Sc2GaTe (space group Cmcm), temperature: 300, grain: 20, mass of: Sc, mass: 167.3 by Boltzmann equation in the hybrid HSE06, with Sc's mass set to 167.3 (remark: without scattering by electrons; metallic, and in good metals electrons carry most of the heat; the lattice part leaves out scattering by electrons, so may be too high) => HSE06 Boltzmann-transport mean phonon thermal conductivity at 300 K with mass substitution on one element 4.64 W/m-K, κL along the highest-κL direction with one element's mass modified (BTE, HSE06, 300 K) 6.18 W/m-K, lattice thermal conductivity along the least conductive direction at 300 K (BTE, HSE06, atomic mass of one element changed) 1.94 W/m-K, phonon thermal conductivity anisotropy (highest/lowest direction) at 300 K from the Boltzmann equation in HSE06, with mass substitution on one element 3.19, average κL without isotope scattering at 300 K (HSE06 BTE, one element's mass modified) 4.68 W/m-K, κL along a at 300 K (HSE06 BTE, one element's mass changed) 5.81 W/m-K